First-principles data

Calculations on a neutral Ge atom on Ga's site in clean GaN(0001̄)-(2×2) surface with Ga adatoms (1.05 nm² surface cell) with RPBE//r2SCAN+rVV10 (remark: r2SCAN+rVV10 missed its lab check; the polar slab has an unscreened field; the reference has a trapped carrier, so it depends on that one's depth) yield an adatom-site segregation energy from layer 6, negative if favorable of 0.02 eV, an E_seg (layer 6 → layer 2), negative if favorable of -0.66 eV and an energy of the atom in the fourth layer relative to the sixth layer of -0.20 eV.